DFT results

Calculations on a neutral platinum-on-bismuth antisite defect (site 2 of 2) in tetragonal PtPd12Bi3 [P4/mmm, No. 123] (pure-element reservoirs, 32-atom supercell) with PET-OMAD-S (machine-learned potential) yield an E_f of 0.90 eV.

With HSE06, we obtain for a neutral Si vacancy in Ni6BSi2 [P31m] (27-atom cell, from the pure elements) (remark: doubtful: it includes the strain energy of another functional's geometry) an E_f of 3.54 eV.